{"formula": "Cl substituting for N at the (11-21) twin boundary in WC-type TaN", "case": "substituting on the most compressed N site, one solute atom per 0.66 nm²", "xc": "r²SCAN", "remark": "not checked against measurements", "E_seg vs. substitutional solute in bulk TaN (E_seg < 0: segregation favored) [eV]": -0.01}